{"compound": "adsorbed CH3NCH2 on Sc–Si-terminated ScSi(010) (lattice constants ordered c < a < b)", "method": "rev-vdW-DF2", "remark": "the program warned about an electronic state", "smallest bond length between C of the adsorbate and Sc of the surface [Å]": 2.25, "smallest bond length between N of the adsorbate and Sc of the surface [Å]": 2.00, "longest C–H bond in the adsorbed species [Å]": 1.14, "longest C–N bond in the adsorbed species [Å]": 1.44}
{"compound": "cyclo[CH2CH2CHCHCH] adsorbed on Al/Sc-terminated Al3Sc(111)", "method": "rev-vdW-DF2", "smallest bond length between C of the adsorbate and Sc of the surface [Å]": 2.43, "smallest bond length between C of the adsorbate and Al of the surface [Å]": 2.25, "d_max(C-C) within the adsorbate [Å]": 1.55}